triclinic ReW2La2SrN9 (space group P-1) | r²SCAN | energy of formation: -1.0 eV/atom
rhombohedral Fe3Mn3Si2 (space group R3m) | r²SCAN | bulk modulus: 138 GPa
BaSrSn (space group Pnma) | r2SCAN+rVV10 | energy of formation: -0.8 eV/atom
monoclinic Ga2V2Ti4Ge4C3 (space group C2/c) | r²SCAN | shear modulus: 98 GPa | Young's modulus: 240 GPa
monoclinic NbTaLi2O4 (space group Pm) | r2SCAN+rVV10 | net moment: 0.0 μB/atom
Zr2InSn3H4 (space group C2) | r²SCAN | energy of formation: -0.1 eV/atom
monoclinic CuPd3 (space group P2/m) | r²SCAN | volume: 14 Å³/atom
orthorhombic Al3SbTe3 (space group Pna21) | r2SCAN+rVV10 | net moment: 0.0 μB/atom
(0001) hexagonal ZnOs3Sm2 surface (space group P63/mmc), slab: large | RPBE | adsorption energy of N by RPBE: -1.14 eV | adsorption energy of O by RPBE: -0.61 eV | adsorption energy of N less that of O by RPBE: -0.53 eV
tetragonal Cu8Pt (space group I4/mmm) | r²SCAN | computed band gap: 0.0 eV
monoclinic Ag5Hg2In5S12O48 (space group P2/m) | HSE | energy of formation: -1.3 eV/atom
Na6WSiS8 (space group I-4), element: Na, temperature: 600, vacancies: 2 | PET-MAD corrected by r2SCAN, by classical dynamics | log10 of Na's tracer diffusion coefficient (or its upper limit) at 600 K with 2% of its sites empty, in dynamics under a potential corrected by DFT: -5.72 cm²/s | log ionic conductivity of Na (or its upper limit) at 600 K with 2% of its sites empty: -0.60 log₁₀ of S/cm | activation energy of Na's diffusion with 2% of its sites empty, in dynamics under a potential corrected by DFT: 0.22 eV
ThTe2 (space group P-3m1) | r2SCAN+U+rVV10 | shear modulus: 12 GPa | Young's modulus: 30 GPa
tetragonal PdZn2O4 (space group P4122) | HSE | computed band gap: 2.9 eV
Li3In17N18 (space group Cm), (001) surface | r²SCAN | surface energy: 0.8 J/m2
monoclinic B5C6N5 (space group Cc) | DD-RSH-CAM | computed band gap: 1.3 eV